Computed values

MoSSe (P-6m2), +1.5% biaxial strain in the (0001) plane, other dimensions held
functional: SevenNet-0+D3(BJ) (machine-learned potential)
strain energy per atom: 6.491 meV per atom
⟨σ∥⟩ (tension positive): 3.612 GPa

HfTi₃Si₄ (Pm), sheared by +0.75% between the [100] and [010] axes
functional: MACE-MPA-0 (machine-learned potential)
strain energy per atom: 0.383 meV per atom
τ: 1.066 GPa

rutile MgF₂, +1.6% strain applied along the [110] axis
functional: PET-OMAD-S (machine-learned potential)
strain energy per atom: 1.572 meV per atom
uniaxial normal stress (compression negative): 2.795 GPa

TaWMo2Se8 (Pmm2), +2.25% shear strain between [100] and [001]
functional: LDA
strain energy per atom: 2.311 meV per atom
τ: 1.645 GPa

NbMoN₂ (P6̄m2), (0001) biaxial strain, ε = +2%
functional: SevenNet-0 (machine-learned potential)
strain energy per atom: 10.06 meV per atom
⟨σ∥⟩ (tension positive): 6.625 GPa

Li2W2O7 (P-1), +2% biaxial strain in the (001) plane, other dimensions held
functional: optB88-vdW
strain energy per atom: 4.767 meV per atom
⟨σ∥⟩ (tension positive): 3.006 GPa

Al₄PSbAs₂ (I4̄), +2.4% (001) biaxial strain, out-of-plane dimension fixed
functional: PBEsol
strain energy per atom: 12.51 meV per atom
⟨σ∥⟩ (tension positive): 3.402 GPa

corundum V₂O₃, (101̄0) biaxial strain, ε = -3%
functional: MACE-MPA-0 (machine-learned potential)
strain energy per atom: 14.35 meV per atom
⟨σ∥⟩ (tension positive): -7.266 GPa